First-principles data

r2SCAN meta-GGA run on a-InGaZnO4, O atom (bonded to 3 Ga; 2.55 Å from the defect) at an O vacancy holding one H (charge -1; as H on metal; the missing O was bonded to 1 In, 1 Ga and 1 Zn; nearest metals In at 1.6 Å, Ga at 1.7 Å, Zn at 2.5 Å, Zn at 2.7 Å and Ga at 3.7 Å) (remark: not checked against measurements; a learned potential made the glass; metals trap two of the electrons, and in HSE06 such forms are almost never as stable as charge +1; without the cell's charged background, about 0.2 eV higher per unit of positive charge; with the core hole its sign may differ) finished: O 1s binding energy shift in the initial-state approximation, relative to the O mean in the pristine film = 0.40 eV, initial-state ΔBE(O 1s) vs. the same atom without the defect = -0.34 eV
PBEsol ΔSCF on r²SCAN geometries run on alpha-quartz SiO2, complex of a substitutional Sn impurity at the Si site and a substitutional B impurity at the Si site, charge -1, atom: B with 4 O at 1.46 to 1.48 Å, part of the defect (remark: such values missed their lab check, which had only other elements) finished: B 1s core-level shift with respect to B_Si in the -1 charge state = -0.19 eV